Calculated properties

[PBEsol] La₅CuBi₃ (10-10) surface (P6₃/mcm): work function = 3.54 eV
[r2SCAN] Ag6TlTe2 (P4/mmm), (001) surface: work function = 3.86 eV
[r2SCAN] Pd₄Au₃Al (116) surface (I4/mmm): work function = 4.98 eV
[r2SCAN] Ti6N (P-31c), (0001) surface: work function = 4.55 eV
[r2SCAN] MnCo5Ga4 (R-3m), (0001) surface: work function = 4.69 eV
[r2SCAN+rVV10] La3Si2O (Cmmm), (111) surface: work function = 2.78 eV
[r2SCAN] ScPt5Ge (P4/mmm), (111) surface: work function = 4.92 eV
[r2SCAN] ZrPt (110) surface (Pm-3m): work function = 3.70 eV